Task: estimate the transition-state theory on optB88-vdW//r2SCAN+rVV10 result for the reaction O-H* + Ru(EtCp)2 → O-Ru(EtCp)* + EtCpH (Ru(EtCp)2 = bis(ethylcyclopentadienyl)ruthenium) at a full inhibitor layer of butyltrihydroxysilane (bound by Si(nBu)(OH)3 + H* → SiC4H11O2* + H2O; 2.8 per nm²), less one molecule per cell, on non-crystalline SiO2 with 4.1 surface OH groups per square nanometer (1.45 nm² supercell, gas pressure 10 Pa) (remark: not checked against measurements; an unconfirmed saddle; one patch of a glass that a learned potential made; the slab has a lower form; with estimated vibrations).
Answer: Ea(from adsorbed state, 250 °C) in the Arrhenius rate law 2.02 eV, log k (base 10, k in s⁻¹) for the surface reaction from the adsorbed state at 250 °C -8.4, common logarithm of the rate coefficient for the reverse process (per second) at 250 °C 4.8 and log10 γ (γ = reaction probability per collision) at 250 °C -14.4